Simulation summary

Ti-Pd-Pt compound Ti3Pd2Pt [#123] by DFT (r2SCAN) => net magnetization 0.00 Bohr magnetons per atom